DFT results

Within r2SCAN meta-GGA, the H_i–In_Hf center in monoclinic HfO2 (space group P2_1/c) is found to have a metastable (0/-) CTL above the VBM of 4.75 eV and a metastable (-/2-) CTL above the VBM of 2.35 eV. Ga on Zr's site next to Ta on Zr's site in monoclinic ZrO2 (space group P21/c) was studied in PBE0 (remark: some electrons of Ga_Zr–Ta_Zr(-3) may be the host's own), where its metastable (2-/3-) CTL above the VBM equals 5.54 eV.